DFT results

HfZnGa2 (space group P4/mmm, #123) by r2SCAN meta-GGA -> shear modulus 72 GPa, Young's modulus 178 GPa
Cs2AgYBr6 (space group I4/m, #87) by r²SCAN+rVV10 -> density 4.52 g/cm³, energy above competing phases -1 meV/atom, cohesive energy 3.62 eV/atom
BiSc4IrSb4I30 (space group P1, #1) by r²SCAN+D3 -> density 5.05 g/cm³, energy above competing phases 10 meV/atom
AuAlTe2 (space group Ibam, #72) by r²SCAN+rVV10 -> magnetic moment 0.00 μB/atom